First-principles data

cation-first MgZn3Se3Te/In2PAs at −0.3% strain with As–Be pairs
functional: PBEsol
magnitude of the barrier strain: 2.46 %

GaIn3As2Sb2-on-GaInAs2 stack (GaInAs2 strain +0.9%, cation-first sequence)
functional: PBEsol
magnitude of the barrier strain: 4.39 %

In4P3As on GaInAs2 at +0.5% strain, cation first
functional: PBEsol
magnitude of the barrier strain: 0.462 %

AlGaP2/Si (anion-first stacking, ε_Si = +1.4%)
functional: PBEsol
magnitude of the barrier strain: 1.03 %

AlIn3P2As2 on AlGa3As4 at −0.5% strain, anion first
functional: PBEsol
magnitude of the barrier strain: 4.16 %

Si5Ge3 on Ge at −1.2% strain
functional: PBEsol
magnitude of the barrier strain: 1.49 %

Al2Ga2PSb3-on-Ga3InAs4 stack (Ga3InAs4 strain +1%, cation-first sequence)
functional: PBEsol
magnitude of the barrier strain: 2.35 %

AlAs-on-Ga2PAs stack (Ga2PAs strain +0.5%, cation-first sequence)
functional: PBEsol
magnitude of the barrier strain: 1.73 %

CdS-on-Ga3InAs4 stack (Ga3InAs4 strain +1%, cation-first sequence)
functional: PBEsol
magnitude of the barrier strain: 0.00717 %

anion-first junction between In2PAs and underlying AlGaSb2 held at −1% strain
functional: PBEsol
magnitude of the barrier strain: 1.52 %

cation-first AlIn3PAs3/AlIn3As4 heterojunction with Ge–Ge pairs at +0.25% substrate strain
functional: PBEsol
magnitude of the barrier strain: 1.13 %

AlAs-on-GaAs stack (GaAs strain −2.5%, cation-first sequence)
functional: PBEsol
magnitude of the barrier strain: 2.76 %